Computed values

* Si(100)-(2×1), with one OH and one H on each dimer, and every OH on the same side of the row, reaction Si-H* + MoO2Cl2 → Si-(MoO2Cl2·H)*, 1.18 nm² cell, gas at 10 Pa: transition-state theory on r2SCAN+rVV10 (remark: this method missed its lab check on sticking probabilities; with estimated vibrations) log10 of the first-order pre-exponential factor for reaction of the adsorbed species in s⁻¹ at 250 °C 12.9, log10 of the first-order rate constant for reaction of the adsorbed species, in s⁻¹, at 250 °C 3.8
* Cu(100), with half a layer of Cl in fourfold hollows (c(2×2)), reaction SiMe3(NMe2) → C5H14NSi* + H* (by C-H scission, with the H going to the surface's Cl; SiMe3(NMe2) = (dimethylamino)trimethylsilane), 1.01 nm² cell, gas at 10 Pa: transition-state theory on r2SCAN+rVV10 (remark: this method missed its lab check on sticking probabilities; with estimated vibrations) log10 of the first-order pre-exponential factor for reaction of the adsorbed species in s⁻¹ at 250 °C 11.4, log10 of the first-order rate constant for reaction of the adsorbed species, in s⁻¹, at 250 °C -8.8
* amorphous HfO₂ surface with an OH density of 6.7 nm⁻², reaction Hf(NEtMe)4 → HfC12H32N4(H)* (in which the surface's O-H bond parts, with what it took from the surface in brackets; Hf(NEtMe)4 = tetrakis(ethylmethylamido)hafnium) at a full inhibitor layer of acetylacetone (enol) (bound by Hacac + OH* → C5H7O2* + H2O; 3.3 per nm²), lateral cell area 1.19 nm², under 10 Pa of gas: transition-state theory on r2SCAN+rVV10 (remark: not checked against measurements; crowded by its periodic images; one patch of a glass that a learned potential made; with estimated vibrations) log10 of the first-order pre-exponential factor for reaction of the adsorbed species in s⁻¹ at 250 °C 9.4, log10 of the first-order rate constant for reaction of the adsorbed species, in s⁻¹, at 250 °C -3.0
* clean TiN(100) surface, reaction Ru(dmbd)(CO)3 → Ru(CO)3* + dmbd* (Ru(dmbd)(CO)3 = tricarbonyl(2,3-dimethylbutadiene)ruthenium) at a full inhibitor layer of butanal (bound by butanal → C4H7O* + ½ H2; 5.6 per nm²), lateral cell area 1.78 nm², under 10 Pa of gas: transition-state theory on r2SCAN+rVV10 (remark: not checked against measurements; from a constrained structure, not a true saddle; the inhibitors move aside, over an unknown barrier; with estimated vibrations) log10 of the first-order pre-exponential factor for reaction of the adsorbed species in s⁻¹ at 250 °C 11.1, log10 of the first-order rate constant for reaction of the adsorbed species, in s⁻¹, at 250 °C -41.4
* bare (110) face of tungsten, reaction HfCp(NMe2)3 → Hf(C5H5)(NMe2)2* + NMe2* (HfCp(NMe2)3 = (cyclopentadienyl)tris(dimethylamido)hafnium) at a full inhibitor layer of pyrrole (bound by pyrrole → C4H4N* + ½ H2; 4.7 per nm²), lateral cell area 1.48 nm², under 10 Pa of gas: transition-state theory on r2SCAN+rVV10 (remark: not checked against measurements; a structure isn't fully relaxed; from a constrained structure, not a true saddle; with estimated vibrations) log10 of the first-order pre-exponential factor for reaction of the adsorbed species in s⁻¹ at 250 °C 8.2, log10 of the first-order rate constant for reaction of the adsorbed species, in s⁻¹, at 250 °C -43.9
* amorphous SiO₂ surface with an OH density of 4.1 nm⁻², reaction Ru(PhEt)(Et-chd) → Ru(PhEt)* + Et-chd (Ru(PhEt)(Et-chd) = (1-ethyl-1,4-cyclohexadiene)(ethylbenzene)ruthenium) at a full inhibitor layer of bis(dimethylamino)dimethylsilane (bound by SiMe2(NMe2)2 + H* → SiC4H12N* + C2H7N; 2.1 per nm²), less one molecule per cell,, lateral cell area 1.45 nm², under 10 Pa of gas: transition-state theory on r2SCAN+rVV10 (remark: not checked against measurements; from a constrained structure, not a true saddle; one patch of a glass that a learned potential made; the constraint may raise the top; the products lie above the transition state; the reference layer relaxed to a lower form; the slab has a lower form; with estimated vibrations) log10 of the first-order pre-exponential factor for reaction of the adsorbed species in s⁻¹ at 250 °C 13.1, log10 of the first-order rate constant for reaction of the adsorbed species, in s⁻¹, at 250 °C -17.2
* bare (0001) face of ruthenium, reaction Ru(chd)(CO)3 → C9H7O3Ru* + H* (by C-H scission; Ru(chd)(CO)3 = tricarbonyl(1,3-cyclohexadiene)ruthenium) at a full inhibitor layer of (dimethylamino)trimethylsilane (bound by SiMe3(NMe2) → SiC5H14N* + ½ H2; 1.9 per nm²), lateral cell area 1.57 nm², under 10 Pa of gas: transition-state theory on r2SCAN+rVV10 (remark: not checked against measurements; from a constrained structure, not a true saddle; the inhibitors move aside, over an unknown barrier; the top may be a constrained point on the way into the layer; with estimated vibrations) log10 of the first-order pre-exponential factor for reaction of the adsorbed species in s⁻¹ at 250 °C 12.1, log10 of the first-order rate constant for reaction of the adsorbed species, in s⁻¹, at 250 °C 1.9
* amorphous Al₂O₃ surface with an OH density of 7.2 nm⁻², reaction pyrrole → NC4H4* + H* (by N-H scission), lateral cell area 1.11 nm², under 10 Pa of gas: transition-state theory on r2SCAN+rVV10 (remark: this method missed its lab check on sticking probabilities; includes a surface proton's move; one patch of a glass that a learned potential made; the slab has a lower form; with estimated vibrations) log10 of the first-order pre-exponential factor for reaction of the adsorbed species in s⁻¹ at 250 °C 11.5, log10 of the first-order rate constant for reaction of the adsorbed species, in s⁻¹, at 250 °C -0.3
* amorphous Si₃N₄ with surface densities of 4.3 NH₂ and 4.3 NH per nm², reaction N-H* + MoCl5 → N-MoCl4* + HCl at a full inhibitor layer of benzotriazole (bound by benzotriazole + NH2* → C6H4N3* + NH3; 3.4 per nm²), lateral cell area 1.16 nm², under 10 Pa of gas: transition-state theory on r2SCAN+rVV10 (remark: not checked against measurements; a higher saddle may lie on the way; an unconfirmed saddle; its edge-sharing tetrahedra may be unusually reactive; one patch of a glass that a learned potential made; the slab has a lower form; with estimated vibrations) log10 of the first-order pre-exponential factor for reaction of the adsorbed species in s⁻¹ at 400 °C 10.7, log10 of the first-order rate constant for reaction of the adsorbed species, in s⁻¹, at 400 °C -8.4
* amorphous TiO₂ surface with an OH density of 4.1 nm⁻², reaction O-H* + MoCp2H2 → O-MoH2(C5H5)* + CpH (MoCp2H2 = bis(cyclopentadienyl)dihydridomolybdenum), lateral cell area 1.46 nm², under 10 Pa of gas: transition-state theory on r2SCAN+rVV10 (remark: this method missed its lab check on sticking probabilities; a lower path may exist; one patch of a glass that a learned potential made; with estimated vibrations) log10 of the first-order pre-exponential factor for reaction of the adsorbed species in s⁻¹ at 250 °C 11.6, log10 of the first-order rate constant for reaction of the adsorbed species, in s⁻¹, at 250 °C -2.2
* bare (110) face of molybdenum, reaction SiH2(NEt2)2 → SiH(NEt2)2* + H* (SiH2(NEt2)2 = bis(diethylamino)silane) at a full inhibitor layer of butanethiol (bound by BuSH → C4H9S* + ½ H2; 5.9 per nm²), less one molecule per cell,, lateral cell area 1.54 nm², under 10 Pa of gas: transition-state theory on r2SCAN+rVV10 (remark: not checked against measurements; from a constrained structure, not a true saddle; with estimated vibrations) log10 of the first-order pre-exponential factor for reaction of the adsorbed species in s⁻¹ at 250 °C 11.7, log10 of the first-order rate constant for reaction of the adsorbed species, in s⁻¹, at 250 °C -36.6